According to r²SCAN+rVV10, cubic (zinc blende) Al0.67Sc0.33N with 18.8 cation% substitutional Be and compensating N vacancies (6.25% of N sites) (zero pressure, one Al23Sc16Be9N45 SQS) has an average Bader charge of Al of 2.48 e, an average Bader charge of Sc of 1.86 e, an average Bader charge of Be of 1.71 e and an average Bader charge of N of -2.27 e. According to r²SCAN+rVV10, polar orthorhombic (Pca21) ZrO2 with Al on 6.25% of the cation sites, Ce on 3.12% of the cation sites and compensating vacancies on 1.56% of the O sites (stress-free, one quasi-random Zr29Al2CeO63 cell) has an average Bader charge of Al of 2.60 e, an average Bader charge of Zr of 2.69 e, an average Bader charge of Ce of 2.37 e and an average Bader charge of O of -1.36 e. At the r²SCAN+rVV10 level, layered hexagonal phase of AlN with zirconium on 18.8% of the cation sites and a compensating cation-vacancy concentration of 6.25% of those sites, constrained to stay flat (zero pressure, one Al36Zr9N48 SQS) shows an average Bader charge of Al of 2.52 e, an average Bader charge of Zr of 2.33 e and an average Bader charge of N of -2.32 e. At the r²SCAN+rVV10 level, Yb-doped layered hexagonal AlN (4.17% of cation sites, layers held flat) (zero pressure, one Al46Yb2N48 SQS) shows an average Bader charge of Al of 2.52 e, an average Bader charge of Yb of 1.89 e and an average Bader charge of N of -2.50 e. According to r²SCAN+rVV10, monoclinic HfO2 (space group P21/c) in which aluminum substitutes for 6.25% of the cations, filling one by one consecutive cation layers normal to b of the polar phase, and 1.56% of the oxygen sites are left empty to compensate (unstrained Hf30Al2O63 supercell) has an average Bader charge of Al of 2.59 e, an average Bader charge of Hf of 2.72 e and an average Bader charge of O of -1.38 e. According to r²SCAN+rVV10, Ca-Sn co-doped wurtzite AlN with 4.17% Ca and 4.17% Sn on the cation sites (zero pressure, one Al44Ca2Sn2N48 SQS) has an average Bader charge of Al of 2.50 e, an average Bader charge of Ca of 1.42 e, an average Bader charge of Sn of 2.04 e and an average Bader charge of N of -2.43 e. At the r²SCAN+rVV10 level, lanthanum-doped zinc blende Al0.75Sc0.25N, 16.7 at.% on the cation sublattice (zero pressure, one Al28Sc12La8N48 SQS) shows an average Bader charge of Al of 2.47 e, an average Bader charge of Sc of 1.85 e, an average Bader charge of La of 1.78 e and an average Bader charge of N of -2.20 e. According to r²SCAN+rVV10, gadolinium-doped zinc blende Al0.75Sc0.25N, 12.5 at.% on the cation sublattice (zero pressure, one Al30Sc12Gd6N48 SQS) has an average Bader charge of Al of 2.48 e, an average Bader charge of Sc of 1.86 e, an average Bader charge of Gd of 1.84 e and an average Bader charge of N of -2.24 e. At the r²SCAN+rVV10 level, B-doped layered hexagonal AlN (8.33% of cation sites, layers held flat) (zero pressure, one Al44B4N48 SQS) shows an average Bader charge of Al of 2.52 e, an average Bader charge of B of 2.26 e and an average Bader charge of N of -2.50 e. At the r²SCAN+rVV10 level, wurtzite Al0.75Sc0.25N with Ga on 16.7% of the cation sites ((0001) film at -1% biaxial strain, one quasi-random Al28Sc12Ga8N48 cell) shows an average Bader charge of Al of 2.50 e, an average Bader charge of Ga of 1.65 e, an average Bader charge of Sc of 1.88 e and an average Bader charge of N of -2.20 e. According to r²SCAN+rVV10, (Al, Ta)-codoped t-Hf0.5Zr0.5O2 (P42/nmc) with dopants on 6.25% and 6.25% of cation sites, respectively (in-plane lattice fixed to the polar phase's (001) plane at +2% biaxial strain, most stable orientation of this phase, one Hf14Zr14Al2Ta2O64 special quasirandom structure) (remark: the tetragonal cell is distorted, and is tetragonal only on average) has an average Bader charge of Al of 2.59 e, an average Bader charge of Hf of 2.73 e, an average Bader charge of Zr of 2.69 e, an average Bader charge of Ta of 3.02 e and an average Bader charge of O of -1.36 e. At the r²SCAN+rVV10 level, Nd-doped layered hexagonal AlN (16.7% of cation sites, layers held flat) (zero pressure, one Al40Nd8N48 SQS) shows an average Bader charge of Al of 2.50 e, an average Bader charge of Nd of 1.86 e and an average Bader charge of N of -2.39 e. At the r²SCAN+rVV10 level, Mg-Ti co-doped wurtzite AlN with 8.33% Mg and 8.33% Ti on the cation sites ((0001) film, equibiaxial strain -3%, one SQS realization, cell contents Al40Mg4Ti4N48) shows an average Bader charge of Al of 2.50 e, an average Bader charge of Mg of 1.69 e, an average Bader charge of Ti of 2.03 e and an average Bader charge of N of -2.40 e. At the r²SCAN+rVV10 level, layered hexagonal (held flat) Al0.75Sc0.25N with Zn on 6.25% of the cation sites and compensating vacancies on 2.08% of the N sites (stress-free, one quasi-random Al33Sc12Zn3N47 cell) shows an average Bader charge of Al of 2.51 e, an average Bader charge of Sc of 1.88 e, an average Bader charge of Zn of 1.07 e and an average Bader charge of N of -2.31 e. At the r²SCAN+rVV10 level, wurtzite Al0.75Sc0.25N with Be on 2.08% of the cation sites and O on 2.08% of the anion sites (stress-free, one quasi-random Al35Sc12BeN47O cell) shows an average Bader charge of Al of 2.50 e, an average Bader charge of Sc of 1.89 e, an average Bader charge of Be of 1.73 e, an average Bader charge of N of -2.34 e and an average Bader charge of O of -1.66 e. At the r²SCAN+rVV10 level, layered hexagonal phase of Al0.67Sc0.33N with hafnium on 18.8% of the cation sites and a compensating cation-vacancy concentration of 6.25% of those sites, constrained to stay flat (zero pressure, one Al20Sc16Hf9N48 SQS) shows an average Bader charge of Al of 2.50 e, an average Bader charge of Sc of 1.89 e, an average Bader charge of Hf of 2.34 e and an average Bader charge of N of -2.11 e. At the r²SCAN+rVV10 level, wurtzite Al0.67Sc0.33N doped with 16.7% Y on the cation sites ((0001) film, equibiaxial strain 0%, one SQS realization, cell contents Al24Sc16Y8N48) shows an average Bader charge of Al of 2.48 e, an average Bader charge of Sc of 1.88 e, an average Bader charge of Y of 1.96 e and an average Bader charge of N of -2.20 e. According to r²SCAN+rVV10, Mg-Hf co-doped h-BN-like AlN (4.17% Mg, 4.17% Hf of cation sites), constrained to be planar (zero pressure, one Al44Mg2Hf2N48 SQS) has an average Bader charge of Al of 2.53 e, an average Bader charge of Mg of 1.71 e, an average Bader charge of Hf of 2.36 e and an average Bader charge of N of -2.48 e. According to r²SCAN+rVV10, wurtzite AlN with 4.17% Ti on the cation sublattice and 4.17% C on the anion sublattice (zero pressure, one Al46Ti2C2N46 SQS) has an average Bader charge of Al of 2.50 e, an average Bader charge of Ti of 1.95 e, an average Bader charge of N of -2.47 e and an average Bader charge of C of -2.59 e. At the r²SCAN+rVV10 level, polar orthorhombic (Pca21) Hf0.5Zr0.5O2 with Al on 6.25% of the cation sites and compensating vacancies on 1.56% of the O sites (clamped to the polar phase's (111) plane at -1% biaxial strain, in its own lowest orientation, one quasi-random Hf15Zr15Al2O63 cell) shows an average Bader charge of Al of 2.59 e, an average Bader charge of Hf of 2.73 e, an average Bader charge of Zr of 2.69 e and an average Bader charge of O of -1.37 e. At the r²SCAN+rVV10 level, Sc-doped layered hexagonal AlN (25% of cation sites, layers held flat) (epitaxially strained to the (0001) plane of the wurtzite phase at +1% biaxial strain, single Al36Sc12N48 SQS) shows an average Bader charge of Al of 2.52 e, an average Bader charge of Sc of 1.86 e and an average Bader charge of N of -2.35 e. At the r²SCAN+rVV10 level, B-alloyed layered hexagonal AlN (buckling fixed at zero) with an overall B cation fraction of 16.7% and doped and undoped layers alternating along the c axis (unstrained Al40B8N48 supercell) shows an average Bader charge of Al of 2.52 e, an average Bader charge of B of 2.24 e and an average Bader charge of N of -2.47 e. At the r²SCAN+rVV10 level, zinc blende Al0.67Sc0.33N with Ge on 12.5% of the cation sites and compensating vacancies on 4.17% of the cation sites (stress-free, one quasi-random Al24Sc16Ge6N48 cell) shows an average Bader charge of Al of 2.48 e, an average Bader charge of Sc of 1.87 e, an average Bader charge of Ge of 2.03 e and an average Bader charge of N of -2.12 e. At the r²SCAN+rVV10 level, wurtzite Al0.75Sc0.25N doped with 16.7% Y on the cation sites ((0001) film, equibiaxial strain -3%, one SQS realization, cell contents Al28Sc12Y8N48) shows an average Bader charge of Al of 2.49 e, an average Bader charge of Y of 1.95 e, an average Bader charge of Sc of 1.87 e and an average Bader charge of N of -2.24 e.